Simulation summary

When Mo(CO)6 adsorbate on the clean (111) surface of platinum (coverage 0.94 per nm², intact) is calculated with r2SCAN+rVV10 (remark: the program warned about an electronic state; at best metastable, as a reacted form is lower in r2SCAN+rVV10), the shortest bond from adsorbate C to surface Pt is 1.94 Å, the largest change in Mo-C bond length on adsorption is 0.242 Å and the largest change in C-O bond length on adsorption is 0.024 Å.